Simulation summary

CuAu-I ordered InGaAs2 (space group P-4m2), complex of Zn substituting for Ga and Si substituting for Ga, mostly random alloy modeled as a (001) monolayer superlattice of In and Ga, 0 charge state, Cs point symmetry by r²SCAN => mean distance from Si to 4 As neighbours (for the defect's Si, 64-site cell, one k-point) 2.407 Å, net spin moment 0 μB